DFT results

crystal  space group  system  theory  volume [Å³ per atom]
MgHg$_3$Se$_3$Te  P3m1  -  MS0  29.8
K$_4$Ag$_3$AuZr$_2$S$_8$  C2  -  PBEsol  25.3
Ta3NbW2Ru2  Pmm2  -  HSE12s  16.1
V$_2$Pt$_3$S$_4$Se$_6$  P3m1  (0001) plane strained biaxially by +0.75%  rev-vdW-DF2  19.9